Computed values

When MnNa3O3 (#14) is calculated with PBE+U, the E_form is -1.78 eV atom⁻¹.
We ran MACE-MPA-0 (machine-learned potential) on Mo2WTaP4 (#25) and found that its E_form is -0.63 eV atom⁻¹.
We ran r2SCAN+D3(BJ) on lithium fluoride (#216) and found that its E_form is -3.11 eV atom⁻¹. Experiment gives LiF (Fm-3m) a formation enthalpy of -147.45 kcal/mol (single crystal, 298.15 K).
We ran r2SCAN+D3(BJ) on Si3P4 (#159) (remark: doubtful: it includes the strain energy of another functional's geometry) and found that its E_form is -0.03 eV atom⁻¹.
When ordered Ge0.5SiSn0.5C (#156) is calculated with rVV10, the E_form is 0.09 eV atom⁻¹.
We ran DFT-LDA on ordered GaAs0.5Sb0.5 (#156) (remark: doubtful: it includes the strain energy of another functional's geometry) and found that its E_form is -0.17 eV atom⁻¹.
When CuZnO2 (P3m1) is calculated with DFT (PBE), the E_form is -0.91 eV atom⁻¹.
We ran r2SCAN meta-GGA on VHf3N4 (#44) and found that its E_form is -1.71 eV atom⁻¹.
When PbTiBa2O6 (#99) is calculated with MACE-MPA-0 (machine-learned potential), the E_form is -2.53 eV atom⁻¹.
We ran r2SCAN meta-GGA on Cu2AgAl (#10) (remark: doubtful: it includes the strain energy of another functional's geometry) and found that its E_form is -0.02 eV atom⁻¹.
We ran MACE-MPA-0 (machine-learned potential) on GaAl2YN4 (#139) and found that its E_form is -0.80 eV atom⁻¹.
We ran DFT-LDA on ordered MoSe1.5Te0.5 (#164) (remark: doubtful: it includes the strain energy of another functional's geometry) and found that its E_form is -0.60 eV atom⁻¹.
We ran DFT (PBEsol) on CSi9 (#119) and found that its E_form is 0.16 eV atom⁻¹.
When Cd3PSb (Pmm2) is calculated with DFT (PBE) (remark: doubtful: it includes the strain energy of another functional's geometry), the E_form is 0.06 eV atom⁻¹.
When SnMg3O (#221) is calculated with SevenNet-l3i5 (machine-learned potential), the E_form is -1.07 eV atom⁻¹.
When SrPtSb (P-6m2) is calculated with PET-MAD-S 1.6 (machine-learned potential), the E_form is -1.08 eV atom⁻¹.
When Ni2PtFe (#10) is calculated with DFT (PBEsol), the E_form is -0.08 eV atom⁻¹.
When HfZrGe2O8 (C222) is calculated with SevenNet-0+D3(BJ) (machine-learned potential), the E_form is -2.51 eV atom⁻¹.
We ran PET-OMat-S (machine-learned potential) on GaIn2PSb2 (#44) and found that its E_form is -0.13 eV atom⁻¹.
When MgB2Si2 (#58) is calculated with DFT (PBEsol), the E_form is 0.15 eV atom⁻¹.
When ordered MgSe0.75Te0.25 (#156) is calculated with DFT (PBE) (remark: doubtful: it includes the strain energy of another functional's geometry), the E_form is -1.14 eV atom⁻¹.
We ran SCAN on La5Sn3 (P63/mcm) (remark: doubtful: it includes the strain energy of another functional's geometry) and found that its E_form is -0.81 eV atom⁻¹.
We ran rev-vdW-DF2 on Ag2TaNbS6 (Pmc21) and found that its E_form is -0.78 eV atom⁻¹.
We ran MACE-MPA-0 (machine-learned potential) on B4N3As (#44) (remark: doubtful: it includes the strain energy of another functional's geometry) and found that its E_form is -0.32 eV atom⁻¹.
We ran LAK on AlB2-type YB2 (P6/mmm) and found that its E_form is -0.57 eV atom⁻¹.
We ran optB88-vdW on NiHfGeSi (#6) (remark: doubtful: it includes the strain energy of another functional's geometry) and found that its E_form is -0.30 eV atom⁻¹.
When Sn2GeSi (Pm) is calculated with revPBE (remark: doubtful: it includes the strain energy of another functional's geometry), the E_form is 0.10 eV atom⁻¹.
When perovskite lanthanum yttrium oxide (started as Pna21) is calculated with MACE-MPA-0 (machine-learned potential), the E_form is -3.63 eV atom⁻¹.
When Nb2TiN3 (#12) is calculated with DFT (PBE) (remark: doubtful: it includes the strain energy of another functional's geometry), the E_form is -1.44 eV atom⁻¹.
When InGaSe3 (P63/mmc) is calculated with DFT (PBE) (remark: doubtful: it includes the strain energy of another functional's geometry), the E_form is -0.35 eV atom⁻¹.
We ran DFT (PBE) on Al2NiRu (#31) and found that its E_form is -0.31 eV atom⁻¹.
We ran DFT (PBEsol) on germanium difluoride (#19) and found that its E_form is -2.07 eV atom⁻¹. Measurements on it find a formation enthalpy of -157.35 kcal/mol (298 K).